Compound	Space group	System	Theory	Smallest nearest-neighbour separation between ruthenium atoms [Å]	Shortest Ru–W distance [Å]	Smallest nearest-neighbour separation between tungsten atoms [Å]
W	Im-3m	randomly distributed Ru_W substitutional defects, c = 12.0/100 per lattice site	PBEsol	2.75	2.56	2.62